Crystal, Symmetry, Case, Functional, Remark, E_surf [J/m2]
Cd2Zn3S3Te2, R3m, "(11-20) surface, 8.4 Å film", GGA-PBE, -, 0.12
NaCl-type lutetium monosulfide, -, "(110) slab, thickness t = 9.4 Å", PET-OMAD-S (machine-learned potential), -, 0.75
Zr₂Hf₂CN₃, P3̄m1, "(112̄0) slab, thickness t = 6.3 Å", GGA-PBEsol, -, 3.00
Sr₂ZrTiO₆ (strontium zirconium titanium oxide), I4/m, "(100) slab, thickness t = 5.6 Å", MACE-MPA-0 (machine-learned potential), -, 0.76
Si3C, R3m, "(11-20) surface, 4.9 Å film", GGA-PBEsol, -, 1.18
AgCuAl₂ intermetallic, P6̄m2, "(112̄0) slab, thickness t = 4.3 Å", GGA-PBE, doubtful: it includes the strain energy of another functional's geometry, 1.09
silicon(IV) selenide (SiSe₂), I4̄2d, "(110) slab, thickness t = 8.0 Å", AM05, doubtful: it includes the strain energy of another functional's geometry, 0.46
NiIrGeSi, Pmm2, "(110) slab, thickness t = 6.8 Å", MACE-MPA-0 (machine-learned potential), -, 0.84